PBE+D3 predicts that a sheet of 12R-PbI2 (R-3m) (3 layers) has an ionization potential of 6.15 eV.
HSE06@PBE predicts that an ultrathin sheet of WSTe (R3m) (1 layer) (remark: doubtful) has an ionization potential of 4.53 eV.
Measurements on the (110) surface of InP (F-43m) find an ionisation energy of 5.77 eV (single crystal, (110) face, 1x1 surface). GGA-PBEsol gives the zinc-blende InP(110) surface (16.6 Å film) an ionization potential of 5.17 eV.
LAK gives the (11$\bar{2}$0) face of GaAlP$_2$ (gallium aluminum phosphide) (R3m) (5.8 Å film) an ionization potential of 5.90 eV.
Measurements on CaF2 (Fm-3m) find an ionisation energy of 11.96 eV (printed as work function, counted from valence band top). GGA-PBEsol predicts that the (010) face of CaF$_2$ (calcium fluoride) (Pmc2$_1$) (4.2 Å film) has an ionization potential of 8.41 eV.
When SrF2 (Fm-3m) is measured, the ionisation energy is 10.96 eV (printed as work function, Fermi energy plus half the gap). r²SCAN predicts that the (110) surface of cubic SrF2 (Fm-3m) (4.1 Å film) has an ionization potential of 7.40 eV.
DFT-LDA predicts that the (10$\bar{1}$0) face of SnGe$_3$ (tin germanide) (P$\bar{3}$m1) (10.8 Å film, hydrogen-capped) has an ionization potential of 4.03 eV.
GGA-PBE predicts that the (100) surface of Sr2ZrSnO6 (P4/mbm) (8.7 Å film) has an ionization potential of 5.92 eV.
GGA-PBEsol gives the (10$\bar{1}$0) face of Rb$_2$LiRhCl$_6$ (rubidium lithium rhodium chloride) (P$\bar{3}$m1) (6.0 Å film) an ionization potential of 5.16 eV.
revPBE+D3(BJ) gives the AlB$_3$N$_4$(11$\bar{2}$0) surface (P3m1) (4.1 Å film) an ionization potential of 5.14 eV.
HSE06@PBE gives a sheet of CdCl2 (R-3m) (2 layers) an ionization potential of 8.95 eV.
r²SCAN predicts that the Si$_2$GeSn(11$\bar{2}$0) surface (R3m) (8.3 Å film, hydrogen-capped) has an ionization potential of 4.71 eV.